Computed values

We ran r2SCAN meta-GGA on In5Al3As4Sb4 (R3m) and found that its ΔHf is -0.32 eV atom⁻¹. When PbTiO₃ (Amm2, No. 38) is calculated with DFT-LDA (remark: doubtful: it includes the strain energy of another functional's geometry), the ΔHf is -2.57 eV atom⁻¹. Measurements on PbTiO3 (P4mm) find a formation enthalpy of -1195 kJ/mol (298 K). When Sn7Ge4C (P3m1) is calculated with GGA-PBEsol, the ΔHf is 0.39 eV atom⁻¹. When NbHfB₂ (Amm2, No. 38) is calculated with r2SCAN meta-GGA, the ΔHf is -0.83 eV atom⁻¹. We ran HSE06 hybrid DFT on BiSbSTe₂ (Imm2, No. 44) (remark: doubtful: it includes the strain energy of another functional's geometry) and found that its ΔHf is 0.07 eV atom⁻¹. We ran r2SCAN meta-GGA on Tl₂Ni₃Se₄ (Fmmm, No. 69) (remark: doubtful: it includes the strain energy of another functional's geometry) and found that its ΔHf is -0.36 eV atom⁻¹. When SrMg₂Cd₂ (I4/mmm, No. 139) is calculated with rev-vdW-DF2 (remark: doubtful: it includes the strain energy of another functional's geometry), the ΔHf is -0.24 eV atom⁻¹. We ran r2SCAN meta-GGA on Pd₂HfGe₂ (I4/mmm, No. 139) and found that its ΔHf is -0.46 eV atom⁻¹. We ran DFT-LDA on Si₄CSn₃ (Cm, No. 8) (remark: doubtful: it includes the strain energy of another functional's geometry) and found that its ΔHf is 0.36 eV atom⁻¹. When Li₂LaYS₄ (I4̄m2, No. 119) is calculated with MACE-MPA-0 (machine-learned potential), the ΔHf is -1.82 eV atom⁻¹. We ran PET-OMAD-S (machine-learned potential) on Zr₇TaSi₈ (Cm, No. 8) and found that its ΔHf is -0.97 eV atom⁻¹. We ran HSE06 hybrid DFT on Ga₂SSeTe (Cm, No. 8) and found that its ΔHf is -0.59 eV atom⁻¹. We ran r2SCAN meta-GGA on Sc₆Sn₂O (P3̄m1, No. 164) and found that its ΔHf is -1.16 eV atom⁻¹. When HfTaSi₂C₄ (P3m1, No. 156) is calculated with r2SCAN-L, the ΔHf is -0.11 eV atom⁻¹. When CoNi5 (Amm2) is calculated with HSE06 hybrid DFT (remark: doubtful: it includes the strain energy of another functional's geometry), the ΔHf is -0.01 eV atom⁻¹. We ran HSE06 hybrid DFT on CaPbSeS (P4mm, No. 99) and found that its ΔHf is -1.41 eV atom⁻¹. When TiNbZn4 (F-43m) is calculated with TPSS (remark: doubtful: it includes the strain energy of another functional's geometry), the ΔHf is -0.18 eV atom⁻¹. We ran r2SCAN meta-GGA on LaIrGa₂ (Cmcm, No. 63) and found that its ΔHf is -0.81 eV atom⁻¹. When BaY₂Se₃ (P3̄m1, No. 164) (P3̄m1 ordering) is calculated with SevenNet-0 (machine-learned potential), the ΔHf is -1.86 eV atom⁻¹. When InBPSb (P2221) is calculated with PBEsol+D3(BJ) (remark: doubtful: it includes the strain energy of another functional's geometry), the ΔHf is 0.27 eV atom⁻¹. When CsFeI₃ (P6₃/mmc, No. 194) (spin-polarized, FM) is calculated with HSE06 hybrid DFT, the ΔHf is -1.15 eV atom⁻¹. We ran r2SCAN+rVV10 on ordered RuAs₁.₅P₀.₅ (Pm, No. 6) (remark: doubtful: it includes the strain energy of another functional's geometry) and found that its ΔHf is -0.51 eV atom⁻¹. When Al₇N₃Sb₂As₂ (P1, No. 1) is calculated with r2SCAN meta-GGA, the ΔHf is -0.62 eV atom⁻¹. We ran SevenNet-l3i5 (machine-learned potential) on Co₃PtPdNi₇ (Pmmm, No. 47) and found that its ΔHf is 0.04 eV atom⁻¹. When CaAg₂S₂ (I4₁/amd, No. 141) is calculated with GGA-PBEsol, the ΔHf is -0.86 eV atom⁻¹. When Ba2Cd4Si3GeO14 (Pm) is calculated with MACE-MPA-0 (machine-learned potential), the ΔHf is -2.33 eV atom⁻¹. We ran GAM on Sr2IrPt3Al4 (P-4m2) and found that its ΔHf is -0.38 eV atom⁻¹. When C₃H₂₀N₄O₁₀ (Fmm2, No. 42) is calculated with HSE06+D3(BJ), the ΔHf is -0.93 eV atom⁻¹. We ran PET-MAD-S 1.6 (machine-learned potential) on HfAg₃ (P4/nmm, No. 129) and found that its ΔHf is -0.03 eV atom⁻¹. When MgVPO₆ (Cm, No. 8) is calculated with GGA-PBEsol, the ΔHf is -2.41 eV atom⁻¹. When Cu₂CdZrTe₄ (Aem2, No. 39) is calculated with HSE06 hybrid DFT, the ΔHf is -0.44 eV atom⁻¹. When TlHF₂ (R3̄m, No. 166) is calculated with RPA@r2SCAN (remark: doubtful: it includes the strain energy of another functional's geometry), the ΔHf is -1.71 eV atom⁻¹.